First-principles data

Crystal; Space group; Method; Volume-specific absorption cross-section σ_abs/V of a small sphere in H₂O (400–700 nm) [μm²/μm³]; Volume-specific absorption cross-section σ_abs/V of a small sphere in H₂O (700–1350 nm) [μm²/μm³]
La2Pd4GaSi3; P-4m2, tetragonal; r2SCAN meta-GGA; 27; 6.4
Ti5P2Te4; R-3m; r²SCAN+rVV10; 16; 5.6
Y6Pt2Te3Se; C2/m, monoclinic; r²SCAN+rVV10; 10; 14
NiIrSe4; P2/m, monoclinic; r²SCAN+rVV10; 19; 4.7
YGaSn2; I4/mmm, tetragonal; r2SCAN meta-GGA; 8.3; 3.0
SrCaPt2Ga2; P-3m1, trigonal; r2SCAN meta-GGA; 29; 9.1
Y5Ru2Bi; I4/mcm; r2SCAN meta-GGA; 15; 5.5
Sc3Ir2PdSn3; P-62m, hexagonal; r2SCAN meta-GGA; 11; 4.1
ordered Hf0.25Zr0.75; Imm2, orthorhombic; r2SCAN meta-GGA; 11; 3.8
Nb12RuSn3; Pmmm, orthorhombic; r2SCAN meta-GGA; 12; 3.2
ZrPtAg; I4mm, tetragonal; r2SCAN meta-GGA; 13; 4.3
Sr2PdGa10; I4/mmm, tetragonal; r2SCAN meta-GGA; 12; 5.3
Mg5Pd6Ga; Immm, orthorhombic; r2SCAN meta-GGA; 35; 2.6
La3Ni2; R-3c, rhombohedral; r2SCAN meta-GGA; 15; 5.1
PdSnBi; F-43m, cubic; r²SCAN+rVV10; 17; 3.7
ScRhAuZn; I-4m2, tetragonal; r2SCAN meta-GGA; 15; 4.7
Ca2Ni3CuP4; P-4m2, tetragonal; r2SCAN meta-GGA; 25; 6.9
Y3NiIn2Ga3; P-62m, hexagonal; r2SCAN meta-GGA; 13; 4.6
Y3PdAg2; P4/mmm, tetragonal; r2SCAN meta-GGA; 35; 7.2
ScVMn4; R3m, rhombohedral; r2SCAN meta-GGA; 14; 4.1
CeTcAsN; P4/nmm, tetragonal; r2SCAN meta-GGA; 13; 5.3
Ti2NbV2B6; Cmmm, orthorhombic; r2SCAN meta-GGA; 12; 4.6
Y3RhC4; Immm, orthorhombic; r2SCAN meta-GGA; 14; 8.1
SrIr4Bi12; Im-3, cubic; r²SCAN+rVV10; 11; 2.8